{"formula": "YNi₄Sb₂", "sg": "#136", "case": "(100)-oriented surface, 11.1 Å thick film", "xc": "LDA", "remark": "doubtful: it includes the strain energy of another functional's geometry", "surface energy [J/m2]": 1.44}
{"formula": "pyrite-type lead(IV) oxide", "case": "nickel substitutional on lead, sublattice concentration 1/8", "xc": "r2SCAN", "substitution energy [eV]": 1.94}
{"formula": "LaYAl2", "sg": "P4/mmm", "case": "(110) surface, 15.5 Å film", "xc": "r2SCAN", "mean distance to the nearest neighbour [Å]": 3.142, "distance between the film's outermost nuclei [Å]": 13.85, "shortest distance between two atoms [Å]": 3.078}
{"formula": "MoN (molybdenum mononitride)", "sg": "#156", "case": "lead substitutional on molybdenum, sublattice concentration 1/18", "xc": "r2SCAN", "substitution energy [eV]": 4.55}
{"formula": "AgInSn", "sg": "F-43m", "case": "(110) surface, 9.3 Å film", "xc": "WC", "theoretical band gap [eV]": 0.00}
{"formula": "Y₂PtAl₆Ge₄", "sg": "#166", "xc": "r2SCAN", "lattice constant a [Å]": 4.178, "lattice constant c [Å]": 51.42}
{"formula": "NiAu8", "sg": "I4/mmm", "xc": "MACE-MPA-0 (machine-learned potential)", "elastic constant C44 [GPa]": 35.73, "Poisson's ratio (Hill average)": 0.418, "longitudinal speed of sound in a polycrystal [km/s]": 3.133, "transverse speed of sound in a polycrystal [km/s]": 1.177, "elastic Debye temperature [K]": 153.8}
{"formula": "Pb₈S₃SeTe₄", "sg": "#166", "case": "neutral selenium-on-lead antisite defect (next to 3 S and 3 Te), 32 atoms per supercell, pure elements as reference", "xc": "r2SCAN", "defect formation energy [eV]": 2.19}
{"formula": "Cs₃F₂Cl", "sg": "#164", "case": "(112̄0)-oriented surface, 11.0 Å thick film", "xc": "HSE06", "mean distance to the nearest neighbour [Å]": 2.991, "distance between the film's outermost nuclei [Å]": 9.745, "shortest distance between two atoms [Å]": 2.861}
{"formula": "AgCu₃Al₂", "sg": "#156", "xc": "r2SCAN", "lattice constant a [Å]": 2.750, "lattice constant c [Å]": 12.59}
{"formula": "Pd₃Au₂Al", "sg": "#65", "case": "zinc substitutional on palladium (13-fold site), dopant: Zn, 8.33%", "xc": "r2SCAN", "density of states within about 0.4 eV of the Fermi level [states/eV per atom]": 0.280}
{"formula": "TiTaNiAu", "sg": "P4mm", "case": "Cu substituting for Ni, 1 in 8", "xc": "HSE12s", "density of states within about 0.4 eV of the Fermi level [states/eV per atom]": 0.380}
{"formula": "ScZnIn", "sg": "#186", "xc": "r2SCAN", "density of states within about 0.2 eV of the Fermi level [states/eV per atom]": 0.213}
{"formula": "Sr₃Mg₂Al₄", "sg": "#12", "xc": "PBEsol", "remark": "without LO-TO splitting", "top optical phonon [cm-1]": 281}
{"formula": "AlB2-type tantalum diboride", "sg": "#191", "xc": "PBEsol", "density of states within about 0.4 eV of the Fermi level [states/eV per atom]": 0.318}
{"formula": "Zr₆GaAl", "sg": "#187", "case": "neutral aluminum-on-gallium antisite defect, 48 atoms per supercell", "xc": "r2SCAN", "density of states within about 0.4 eV of the Fermi level [states/eV per atom]": 0.837}
{"formula": "MgCdZn₂Se₄", "sg": "#121", "case": "copper substitutional on magnesium, sublattice concentration 1/5", "xc": "LDA", "remark": "doubtful: it includes the strain energy of another functional's geometry", "substitution energy [eV]": 3.25}
{"formula": "Pd₂NiTe₂", "sg": "#72", "case": "(010)-oriented surface, 16.9 Å thick film", "xc": "PBEsol", "density of states within about 0.2 eV of the Fermi level [states/eV per atom]": 0.526}
{"formula": "Ti₄C₂GeSn", "sg": "#187", "case": "indium substitutional on tin, sublattice concentration 1/4", "xc": "optB86b-vdW", "remark": "doubtful: it includes the strain energy of another functional's geometry", "substitution energy [eV]": 0.13}
{"formula": "2H-silver aluminum oxide", "case": "ruthenium substitutional on silver, sublattice concentration 1/8", "xc": "SCAN+rVV10", "theoretical gap between filled and empty levels [eV]": 0.000}
{"formula": "MoNiSi", "sg": "#62", "xc": "MVS", "density of states within about 0.4 eV of the Fermi level [states/eV per atom]": 0.677}
{"formula": "chalcopyrite magnesium silicon diphosphide", "case": "rhenium substitutional on magnesium, sublattice concentration 1/16", "xc": "PBEsol", "substitution energy [eV]": 3.44}
{"formula": "FeIr3", "sg": "Pm-3m", "case": "Cd substituting for Fe, 1 in 8", "xc": "PBEsol", "remark": "doubtful", "density of states within about 0.4 eV of the Fermi level [states/eV per atom]": 1.126, "spin polarisation near the Fermi level [%]": 10.91, "net spin moment of the cell [μB]": 7.552, "largest spin moment on one atom [μB]": 2.472}
{"formula": "beta′-Mg₉Si₅", "case": "calcium substitutional on magnesium (4-fold site), sublattice concentration 1/18", "xc": "PBEsol", "density of states within about 0.4 eV of the Fermi level [states/eV per atom]": 0.127}